{"compound": "LiAg3Mg2C4O12", "space_group": "P1, #1", "method": "DFT-PBEsol", "mean Li–neighbor distance (3 nearest neighbors) [angstrom]": 1.992}